Computed values

Q: What does r2SCAN give for Ga-site vanadium in InGaS3 (P61) (substituted fraction x = 1/6)?
A: The M_tot per cell is 2 Bohr magnetons and the largest local magnetic moment (spin contribution) is 1.716 Bohr magnetons.

Q: What does r2SCAN give for a neutral Bi monovacancy in RbInBiH (R3m) (calculated in a cell of 32 atoms) (remark: doubtful: the moment doesn't fit the electron count, so bands are partly filled on this k-mesh)?
A: The M_tot per cell is 0.556 Bohr magnetons and the largest local magnetic moment (spin contribution) is 0.020 Bohr magnetons.

Task: estimate the PBEsol result for a neutral Cd monovacancy (site 1 of 2) in CdZnS2 (Pmm2) (calculated in a cell of 24 atoms) (remark: doubtful).
Answer: M_tot per cell 0.301 Bohr magnetons and largest local magnetic moment (spin contribution) 0.037 Bohr magnetons

Q: What does r2SCAN+rVV10 give for Al-site Ti (site 2 of 3) in In2Ga3Al3P8 (Pm) (substituted fraction x = 1/6)?
A: The M_tot per cell is 1 Bohr magnetons and the largest local magnetic moment (spin contribution) is 0.771 Bohr magnetons.

Q: What does r2SCAN give for vanadium-site Ge in TaVO5 (P4/nmm) (substituted fraction x = 1/4)?
A: The M_tot per cell is 0.996 Bohr magnetons and the largest local magnetic moment (spin contribution) is 0.086 Bohr magnetons.

Q: What does PBEsol give for Rb substituting for Cs (site 2 of 2) in CsFeF4 (P4/nmm) (1 in 4) (remark: not the ground state)?
A: The M_tot per cell is 20 Bohr magnetons and the largest local magnetic moment (spin contribution) is 4.172 Bohr magnetons.

Task: estimate the r2SCAN result for a neutral Fe monovacancy (next to 2 Mn and 6 Si) in MnFeSi (P3m1) (calculated in a cell of 36 atoms) (remark: not the ground state; doubtful).
Answer: M_tot per cell 10 Bohr magnetons and largest local magnetic moment (spin contribution) 2.942 Bohr magnetons

Q: What does PBEsol give for I-site S in Rb3OI (Pm-3m) (substituted fraction x = 1/8)?
A: The M_tot per cell is 1 Bohr magnetons and the largest local magnetic moment (spin contribution) is 0.131 Bohr magnetons.

Task: estimate the r2SCAN result for Hf-site Bi (site 1 of 3) in Hf3SnO8 (P2) (substituted fraction x = 1/6).
Answer: M_tot per cell 1 Bohr magnetons and largest local magnetic moment (spin contribution) 0.158 Bohr magnetons

Task: estimate the PBEsol result for a neutral F monovacancy in Fr5HF4 (I4/m) (calculated in a cell of 30 atoms).
Answer: M_tot per cell 1 Bohr magnetons and largest local magnetic moment (spin contribution) 0.020 Bohr magnetons

Task: estimate the r2SCAN result for Fe substituting for In (site 4 of 4) in In2BAs3 (P3m1) (1 in 16) (remark: doubtful: the moment doesn't fit the electron count, so bands are partly filled on this k-mesh).
Answer: M_tot per cell 3.579 Bohr magnetons and largest local magnetic moment (spin contribution) 3.068 Bohr magnetons

Task: estimate the PBEsol result for Li-site Na in K2Li2RhO4 (C2/m) (with 12.5% sodium).
Answer: M_tot per cell 4 Bohr magnetons and largest local magnetic moment (spin contribution) 0.588 Bohr magnetons

Q: What does r2SCAN give for O-site H (site 1 of 2) in MgMn2SnO6 (R3) (substituted fraction x = 1/24)?
A: The M_tot per cell is 33 Bohr magnetons and the largest local magnetic moment (spin contribution) is 4.135 Bohr magnetons.

Task: estimate the PBEsol result for B-site Ge in SrCu2B2O6 (I4/mcm) (substituted fraction x = 1/8) (remark: not the ground state; doubtful: two programs disagree under PBEsol).
Answer: M_tot per cell 8.995 Bohr magnetons

Task: estimate the MVS result for Se-site P in AgAlSSe (I212121) (substituted fraction x = 1/8).
Answer: M_tot per cell 1.033 Bohr magnetons and largest local magnetic moment (spin contribution) 0.240 Bohr magnetons

Task: estimate the r2SCAN result for Zr-site Lu in monoclinic ZrO2 (with 6.25% lutetium).
Answer: M_tot per cell 1 Bohr magnetons and largest local magnetic moment (spin contribution) 0.109 Bohr magnetons

Task: estimate the r2SCAN+rVV10 result for O-site S (next to 1 Mg and 2 Ni) in Mg2Ni3O8 (C2/m) (substituted fraction x = 1/16).
Answer: M_tot per cell 2 Bohr magnetons and largest local magnetic moment (spin contribution) 0.807 Bohr magnetons

Task: estimate the r2SCAN+D3(BJ) result for I-site Te in Li2YO6I (R-3) (substituted fraction x = 1/4).
Answer: M_tot per cell 1 Bohr magnetons and largest local magnetic moment (spin contribution) 0.143 Bohr magnetons

Q: What does r2SCAN+rVV10 give for a neutral Fe monovacancy in double perovskite Ca2FeSbO6 (calculated in a cell of 40 atoms) (remark: not the ground state)?
A: The M_tot per cell is 12 Bohr magnetons and the largest local magnetic moment (spin contribution) is 4.045 Bohr magnetons.

Task: estimate the r2SCAN+rVV10 result for In-site Ru in CuAu-ordered CuInS2 (P-4m2) (substituted fraction x = 1/8).
Answer: M_tot per cell 1 Bohr magnetons and largest local magnetic moment (spin contribution) 0.635 Bohr magnetons

Q: What does PBEsol give for Ti-site Y in ramsdellite-type TiO2 (substituted fraction x = 1/8)?
A: The M_tot per cell is 1 Bohr magnetons and the largest local magnetic moment (spin contribution) is 0.546 Bohr magnetons.

Task: estimate the HSE06 result for W-site Cr in MnWN2 (P63/mmc) (substituted fraction x = 1/8) (remark: doubtful: the result may owe much to the strain of another method's geometry).
Answer: M_tot per cell 39.81 Bohr magnetons

Task: estimate the r2SCAN result for Hf-site Ru in HfGeO4 (I41/a) (with 25% ruthenium).
Answer: M_tot per cell 2 Bohr magnetons

Q: What does PBEsol give for Mg-site Ni in MgCu2SiS4 (Pmn21) (substituted fraction x = 1/4)?
A: The M_tot per cell is 1.972 Bohr magnetons and the largest local magnetic moment (spin contribution) is 0.951 Bohr magnetons.

Task: estimate the r2SCAN result for S-site As (next to 3 Cd and 1 Mg) in MgCdSSe (P3m1) (substituted fraction x = 1/8) (remark: doubtful: the moment doesn't fit the electron count, so bands are partly filled on this k-mesh).
Answer: M_tot per cell 0.778 Bohr magnetons and largest local magnetic moment (spin contribution) 0.294 Bohr magnetons

Task: estimate the PBEsol result for Pd-site Ir in ZrPd2O6 (P-31m) (substituted fraction x = 1/6).
Answer: M_tot per cell 1 Bohr magnetons and largest local magnetic moment (spin contribution) 0.444 Bohr magnetons

Task: estimate the r2SCAN result for a neutral Ga vacancy (site 4 of 7) in Ga7P6Sb (R3m) (42-atom cell) (remark: doubtful).
Answer: M_tot per cell 1 Bohr magnetons

Task: estimate the r2SCAN result for Ba substituting for La in La3Fe5O12 (Ia-3d) (1 in 12).
Answer: M_tot per cell 99 Bohr magnetons and largest local magnetic moment (spin contribution) 4.113 Bohr magnetons

Task: estimate the SCAN+rVV10 result for Cd-site Li in FrCdCl3 (Pm-3m) (substituted fraction x = 1/8) (remark: doubtful).
Answer: M_tot per cell 0.999 Bohr magnetons

Task: estimate the HSE06 result for N-site C (site 2 of 7) in Cr2Ti3Hf2N7 (R3m) (with 4.76% carbon).
Answer: M_tot per cell 14.13 Bohr magnetons and largest local magnetic moment (spin contribution) 2.427 Bohr magnetons

Task: estimate the RS-DDH result for S-site Sb (next to 3 Cd and 1 Hg) in Cd5HgS2Se4 (P3) (with 16.7% antimony).
Answer: M_tot per cell 1 Bohr magnetons and largest local magnetic moment (spin contribution) 0.327 Bohr magnetons

Task: estimate the LDA result for neutral interstitial Rb in RbMgIrCl6 (P312) (calculated in a cell of 27 atoms).
Answer: M_tot per cell 1.001 Bohr magnetons and largest local magnetic moment (spin contribution) 0.201 Bohr magnetons